Simulation summary

MgScCu in Cmcm, orthorhombic (in the MgScPt lattice) was studied in HSE06 hybrid DFT, where its density of states within about 0.2 eV of the Fermi level equals 0.553 states/eV per atom.
Within r2SCAN meta-GGA, CrAsS4 in C2/m is found to have a density of states within about 0.2 eV of the Fermi level of 0.374 states/eV per atom, a spin polarisation near the Fermi level of 57.37 % and a largest spin moment on one atom of 2.647 μB.
Within rev-vdW-DF2, Ga2S2Te in R3m, rhombohedral is found to have a density of states within about 0.2 eV of the Fermi level of 0.291 states/eV per atom.
Within DFT (PBEsol), HfRuVSi2 in I-4m2, tetragonal is found to have a density of states within about 0.2 eV of the Fermi level of 1.012 states/eV per atom, a spin polarisation near the Fermi level of 27.74 %, a shear modulus (Hill average) of 27.73 GPa, a Young's modulus (Hill average) of 79.00 GPa, an elastic constant C11 of 195.4 GPa and an elastic constant C12 of 131.7 GPa.
PdIrGe in P6_3mc, hexagonal was studied in optB88-vdW, where its density of states within about 0.2 eV of the Fermi level equals 0.443 states/eV per atom.
Zr3Pb in P6_3/mmc, hexagonal was studied in TASK, where its density of states within about 0.2 eV of the Fermi level equals 0.755 states/eV per atom.
Within LDA (VWN), V3Pd in Cmmm, orthorhombic is found to have a density of states within about 0.2 eV of the Fermi level of 1.107 states/eV per atom and a mean Fermi velocity of 2.943 10⁵ m/s.
Ti2TaAl5 in Pmm2, orthorhombic was studied in DFT (PBEsol), where its density of states within about 0.2 eV of the Fermi level equals 0.476 states/eV per atom, its shear modulus (Hill average) equals 84.68 GPa, its Young's modulus (Hill average) equals 207.6 GPa, its Poisson's ratio (Hill average) equals 0.226, its longitudinal speed of sound in a polycrystal equals 6.635 km/s and its transverse speed of sound in a polycrystal equals 3.950 km/s.
MgCdInBi in Pmmm, orthorhombic (-2.4% strain along [001], no Poisson relaxation) was studied in vdW-DF-C09, where its density of states within about 0.2 eV of the Fermi level equals 0.408 states/eV per atom and its mean Fermi velocity equals 9.506 10⁵ m/s.
BaVNiAs2 in I-4m2, tetragonal (in the BaVNiP2 lattice) was studied in TM, where its density of states within about 0.2 eV of the Fermi level equals 0.488 states/eV per atom, its spin polarisation near the Fermi level equals 61.61 % and its largest spin moment on one atom equals 1.155 μB.
LaZr3 in P4/mmm, tetragonal was studied in WC, where its density of states within about 0.2 eV of the Fermi level equals 1.522 states/eV per atom and its mean Fermi velocity equals 3.043 10⁵ m/s.
MgCu2Ga in P4/mmm, tetragonal (+3.6% [100]/[001] shear strain) was studied in DFT (PBEsol), where its density of states within about 0.2 eV of the Fermi level equals 0.272 states/eV per atom, its mean Fermi velocity equals 10.64 10⁵ m/s, its energy relative to the unstrained cell equals 3.633 meV/atom and its shear stress equals 2.359 GPa.
MnNi7 in Fm-3m (-0.75% biaxial strain in the (001) plane) was studied in TM, where its density of states within about 0.2 eV of the Fermi level equals 1.032 states/eV per atom, its spin polarisation near the Fermi level equals -63.05 % and its largest spin moment on one atom equals 3.310 μB.
Within r2SCAN+rVV10, TaWSe3Te in P3m1, trigonal ((0001) biaxial strain, ε = +1.5%) is found to have a density of states within about 0.2 eV of the Fermi level of 0.469 states/eV per atom, an energy relative to the unstrained cell of 6.216 meV/atom and a mean in-plane stress, positive in tension of 2.951 GPa.
Within r2SCAN meta-GGA, LaCu in P6_3/mmc, hexagonal (in the LaIr lattice) is found to have a density of states within about 0.2 eV of the Fermi level of 1.264 states/eV per atom, a Drude plasma energy (mean over directions) of 4.291 eV, a Drude plasma energy (in the basal plane) of 4.479 eV, a Drude plasma energy (along c) of 3.888 eV, a resistivity times mean free path, ρλ (mean over directions) of 11.35 10⁻¹⁶ Ω m² and a resistivity times mean free path, ρλ (in the basal plane) of 10.26 10⁻¹⁶ Ω m².
NbZrTa2Ge2 in I4mm, tetragonal was studied in r2SCAN+SOC, where its density of states within about 0.2 eV of the Fermi level equals 0.330 states/eV per atom.